Calculated properties

With HSE06 on r2SCAN geometries, we obtain for an H atom (neighbours Zn at 1.72 Å (which has 3 O), In at 1.96 Å (4 O); nearest O at 2.44 and 2.46 Å) at an O vacancy with one H 2.2 Å away (charge -1; as H on metal; the missing O was bonded to 2 In and 1 Ga; the metals nearest to the vacant site are In at 1.4 Å, In at 1.9 Å, Ga at 2.9 Å, Zn at 3.0 Å and Ga at 3.1 Å) in low-density amorphous InGaZnO4 (5.53 g/cm³) (remark: such values missed their lab check, which had only other elements; a learned potential made the glass; it may ionize in a larger cell; metals trap two of the electrons, and in HSE06 such forms are almost never as stable as charge +1) an electric quadrupole coupling constant C_Q of the ²H nucleus of -0.037 MHz and an EFG tensor asymmetry of 0.70.

With LAK on r2SCAN geometries, we obtain for an H atom (neighbours Ga at 1.63 Å (which has 3 O), Zn at 1.90 Å (3 O); nearest O at 2.84 and 2.92 Å) at an O vacancy holding one H (charge +1; as H on metal; the missing O was bonded to 1 Ga and 2 Zn; nearest metals Ga at 1.7 Å, Zn at 2.0 Å, Zn at 2.2 Å, Zn at 2.9 Å and Zn at 3.8 Å) in a-GaZnO (Ga:Zn = 1:1) (remark: such values missed their lab check, which had only other elements; a learned potential made the glass) an electric quadrupole coupling constant C_Q of the ²H nucleus of 0.068 MHz and an EFG tensor asymmetry of 0.31.

Calculations on an H atom (of a hydroxyl; nearest O at 0.988 and 1.88 Å; its O has In at 2.23 Å (which has 5 O), In at 2.23 Å (5 O), In at 2.27 Å (6 O)) at interstitial H (charge +1; as a hydroxyl; nearest metals In at 2.6 Å, In at 2.8 Å, In at 2.9 Å, In at 2.9 Å and In at 3.1 Å) in a-InZnO (In:Zn = 5:1) with LAK on r2SCAN geometries (remark: such values missed their lab check, which had only other elements; a learned potential made the glass) yield an electric quadrupole coupling constant C_Q of the ²H nucleus of 0.226 MHz and an EFG tensor asymmetry of 0.02.

With LAK on r2SCAN geometries, we obtain for an H atom (neighbours Zn at 1.64 Å (which has 3 O), In at 1.95 Å (5 O); nearest O at 2.35 and 2.77 Å) at an O vacancy with one H 2.6 Å away (charge -1; as H on metal; the missing O was bonded to 3 In and 1 Zn; the metals nearest to the vacant site are Ga at 1.7 Å, In at 1.7 Å, In at 2.5 Å, In at 2.9 Å and Zn at 3.2 Å) in a-In–Ga–Zn–O with cation ratio In:Ga:Zn = 4:1:1 (remark: such values missed their lab check, which had only other elements; a learned potential made the glass; metals trap two of the electrons, and in HSE06 such forms are almost never as stable as charge +1) an electric quadrupole coupling constant C_Q of the ²H nucleus of 0.069 MHz and an EFG tensor asymmetry of 0.18.

Calculations on an H atom (of a hydroxyl; nearest O at 0.983 and 1.86 Å; its O has Ga at 1.97 Å (which has 4 O), Ga at 1.97 Å (5 O)) at interstitial H (charge +1; as a hydroxyl; nearest metals Ga at 2.4 Å, Ga at 2.4 Å, Ga at 2.7 Å, In at 3.1 Å and Ga at 3.1 Å) in a-In–Ga–Zn–O with cation ratio In:Ga:Zn = 1:4:1 with LAK on r2SCAN geometries (remark: such values missed their lab check, which had only other elements; a learned potential made the glass) yield an electric quadrupole coupling constant C_Q of the ²H nucleus of 0.236 MHz and an EFG tensor asymmetry of 0.15.

With HSE06 on r2SCAN geometries, we obtain for an H atom (of a hydroxyl; nearest O at 0.967 and 2.25 Å; its O has Ga at 1.89 Å (which has 4 O), Ga at 2.10 Å (6 O)) at interstitial H (charge -1; as a hydroxyl; nearest metals Ga at 2.4 Å, Ga at 2.5 Å, Ga at 2.8 Å, Ga at 3.0 Å and Ga at 3.2 Å) in a-GaZnO (Ga:Zn = 5:1) (remark: such values missed their lab check, which had only other elements; a learned potential made the glass; metals trap two of the electrons; includes a lasting rearrangement of the glass) an electric quadrupole coupling constant C_Q of the ²H nucleus of 0.296 MHz and an EFG tensor asymmetry of 0.08.

With LAK on r2SCAN geometries, we obtain for an H atom (of a hydroxyl; nearest O at 0.974 and 2.27 Å; its O has In at 2.14 Å (which has 6 O), In at 2.20 Å (5 O), In at 2.39 Å (6 O)) at an O vacancy holding two H (charge +2; as one H on metal and a hydroxyl; the missing O was bonded to 2 In and 1 Ga; nearest metals Ga at 1.8 Å, In at 2.0 Å, In at 2.3 Å, In at 3.2 Å and In at 3.5 Å) in a-In–Ga–Zn–O with cation ratio In:Ga:Zn = 10:1:1 (remark: such values missed their lab check, which had only other elements; a learned potential made the glass) an electric quadrupole coupling constant C_Q of the ²H nucleus of 0.271 MHz and an EFG tensor asymmetry of 0.04.

Calculations on an H atom (neighbours Ga at 1.76 Å (which has 4 O), Zn at 1.84 Å (2 O), Ga at 1.92 Å (4 O); nearest O at 2.36 and 2.42 Å) at an O vacancy holding one H (charge -1; as H on metal; the missing O was bonded to 1 In, 2 Ga and 1 Zn; nearest metals Zn at 1.6 Å, Ga at 2.0 Å, Ga at 2.1 Å, In at 2.5 Å and Ga at 2.9 Å) in a-In–Ga–Zn–O with cation ratio In:Ga:Zn = 2:3:1 with r2SCAN (remark: such values missed their lab check, which had only other elements; a learned potential made the glass; it may ionize in a larger cell; metals trap two of the electrons, and in HSE06 such forms are almost never as stable as charge +1) yield an electric quadrupole coupling constant C_Q of the ²H nucleus of -0.040 MHz and an EFG tensor asymmetry of 0.29.

With r2SCAN, we obtain for an H atom (of a hydroxyl; nearest O at 0.987 and 1.78 Å; its O has Zn at 2.00 Å (which has 5 O), In at 2.15 Å (5 O)) at an O vacancy holding two H (charge +2; as one H on metal and a hydroxyl; the missing O was bonded to 2 In and 1 Zn; nearest metals Zn at 1.9 Å, In at 2.0 Å, In at 2.0 Å, In at 3.2 Å and Zn at 3.9 Å) in a-InZnO (In:Zn = 1:2) (remark: such values missed their lab check, which had only other elements; a learned potential made the glass) an electric quadrupole coupling constant C_Q of the ²H nucleus of 0.227 MHz and an EFG tensor asymmetry of 0.01.

Calculations on an H atom (neighbours Zn at 1.65 Å (which has 3 O), Ga at 2.03 Å (4 O), Zn at 2.05 Å (4 O); nearest O at 2.44 and 2.71 Å) at interstitial H (charge -1; as H on metal; nearest metals Zn at 1.7 Å, Ga at 2.0 Å, Zn at 2.0 Å, Ga at 3.1 Å and Zn at 3.2 Å) in a-In–Ga–Zn–O with cation ratio In:Ga:Zn = 2:1:2 with LAK on r2SCAN geometries (remark: such values missed their lab check, which had only other elements; a learned potential made the glass; usually not the lowest form at this charge) yield an electric quadrupole coupling constant C_Q of the ²H nucleus of 0.055 MHz and an EFG tensor asymmetry of 0.32.

With r2SCAN, we obtain for an H atom (of a hydroxyl; nearest O at 0.969 and 2.29 Å; its O has Zn at 1.94 Å (which has 4 O), In at 2.29 Å (5 O), In at 2.33 Å (6 O)) at interstitial H (charge +1; as a hydroxyl; nearest metals Zn at 2.3 Å, Zn at 2.5 Å, In at 2.6 Å, In at 2.8 Å and In at 2.8 Å) in amorphous In-Ga-Zn oxide (In:Ga:Zn = 3:1:1) (remark: such values missed their lab check, which had only other elements; a learned potential made the glass; includes a lasting rearrangement of the glass) an electric quadrupole coupling constant C_Q of the ²H nucleus of 0.288 MHz and an EFG tensor asymmetry of 0.06.

With LAK on r2SCAN geometries, we obtain for an H atom (neighbours Zn at 1.64 Å (which has 3 O), Zn at 1.74 Å (3 O); nearest O at 2.65 and 2.88 Å) at an O vacancy holding one H (charge +1; as H on metal; the missing O was bonded to 1 In and 2 Zn; nearest metals Zn at 1.9 Å, Zn at 2.0 Å, In at 2.3 Å, Zn at 2.8 Å and Zn at 3.1 Å) in amorphous In-Ga-Zn oxide (In:Ga:Zn = 5:1:6) (remark: such values missed their lab check, which had only other elements; a learned potential made the glass; includes a lasting rearrangement of the glass) an electric quadrupole coupling constant C_Q of the ²H nucleus of 0.074 MHz and an EFG tensor asymmetry of 0.25.

Calculations on an H atom (neighbours In at 1.76 Å (which has 4 O), In at 2.23 Å (5 O); nearest O at 2.57 and 2.59 Å) at interstitial H (charge -1; as H on metal; nearest metals In at 1.8 Å, In at 2.2 Å, Ga at 3.0 Å, Zn at 3.6 Å and In at 3.7 Å) in a-In–Ga–Zn–O with cation ratio In:Ga:Zn = 3:2:1 with HSE06 on r2SCAN geometries (remark: such values missed their lab check, which had only other elements; a learned potential made the glass; usually not the lowest form at this charge; includes a lasting rearrangement of the glass) yield an electric quadrupole coupling constant C_Q of the ²H nucleus of 0.069 MHz and an EFG tensor asymmetry of 0.09.

With HSE06 on r2SCAN geometries, we obtain for an H atom (neighbours Ga at 1.55 Å (which has 3 O), Zn at 1.97 Å (4 O); nearest O at 2.46 and 2.68 Å) at an O vacancy with one H 2.2 Å away (charge -1; as H on metal; the missing O was bonded to 1 Ga and 2 Zn; the metals nearest to the vacant site are In at 1.6 Å, In at 1.8 Å, Ga at 2.5 Å, Zn at 2.6 Å and Zn at 3.2 Å) in amorphous In-Ga-Zn oxide (In:Ga:Zn = 2:1:3) (remark: such values missed their lab check, which had only other elements; a learned potential made the glass; the structure isn't a minimum in HSE06; metals trap two of the electrons, and in HSE06 such forms are almost never as stable as charge +1; includes a lasting rearrangement of the glass) an electric quadrupole coupling constant C_Q of the ²H nucleus of 0.091 MHz and an EFG tensor asymmetry of 0.11.

With LAK on r2SCAN geometries, we obtain for an H atom (neighbours Ga at 1.62 Å (which has 3 O), Ga at 1.92 Å (4 O); nearest O at 2.61 and 2.64 Å) at an O vacancy holding two H (charge +2; as one H on metal and a hydroxyl; the missing O was bonded to 3 Ga; nearest metals Ga at 1.7 Å, Ga at 2.1 Å, Ga at 2.9 Å, Ga at 3.3 Å and Ga at 3.4 Å) in Ga2O3 in the amorphous phase (remark: such values missed their lab check, which had only other elements; a learned potential made the glass) an electric quadrupole coupling constant C_Q of the ²H nucleus of 0.070 MHz and an EFG tensor asymmetry of 0.34.

With HSE06 on r2SCAN geometries, we obtain for an H atom (neighbours In at 2.01 Å (which has 3 O), In at 2.04 Å (5 O); nearest O at 2.52 and 2.62 Å) at an O vacancy holding one H (charge -1; as H on metal; the missing O was bonded to 4 In; nearest metals In at 1.7 Å, In at 2.4 Å, In at 2.5 Å, In at 2.5 Å and Zn at 2.8 Å) in a-InZnO (In:Zn = 2:1) (remark: such values missed their lab check, which had only other elements; a learned potential made the glass; it may ionize in a larger cell; metals trap two of the electrons, and in HSE06 such forms are almost never as stable as charge +1; includes a lasting rearrangement of the glass) an electric quadrupole coupling constant C_Q of the ²H nucleus of 0.033 MHz and an EFG tensor asymmetry of 0.30.